Calculated properties

Crystal; Space group; Functional; Remark; Result
MgFeNi6H2; Fm-3m; r²SCAN; -; "density 7.68 g/cm³; cohesive energy 3.98 eV/atom; states at Fermi level 0.596 per eV per atom"
Rb2PtC2; P-3m1, no. 164; HSE; -; calculated least direct gap 1.81 eV
MgGa2S4; I-4; HSE; -; calculated least direct gap 3.84 eV
Sr2AlRuO6; I4/mmm; r²SCAN; -; calculated band gap 1.01 eV
Mn6As2Se3; R3m; r2SCAN+rVV10; -; "density 5.25 g/cm³; cohesive energy 3.82 eV/atom"
CsCuCrF6; P41; r²SCAN; the magnetic order is undecided; "largest atomic moment 2.36 μB; magnetisation 0.00 T; lead of parallel spins over the best other order -11 meV per magnetic atom"
Ba4Sb2IBr; R-3m, no. 166; r2SCAN with spin-orbit coupling; -; "spin splitting at the valence edge in r2SCAN 0.000 meV; Rashba coefficient of the valence edge in r2SCAN 0.00 eV Å; spin splitting at the conduction edge in r2SCAN 0.000 meV; Rashba coefficient of the conduction edge in r2SCAN 0.00 eV Å; valley splitting of the valence edge in r2SCAN 0.000 meV"
La3SbO3F3; R-3m; r2SCAN with spin-orbit coupling; -; "spin splitting at the valence edge in r2SCAN 0.000 meV; Rashba coefficient of the valence edge in r2SCAN 0.00 eV Å; spin splitting at the conduction edge in r2SCAN 0.000 meV; Rashba coefficient of the conduction edge in r2SCAN 0.00 eV Å; valley splitting of the valence edge in r2SCAN 0.000 meV"